HSEsol run on BeZnHg3Te5 (P1) (remark: doubtful: it includes the strain energy of another functional's geometry) finished: ΔH_mix relative to BeZn₄Te₅ (I4̄) and BeHg₄Te₅ (I4̄) = 1.682 meV atom⁻¹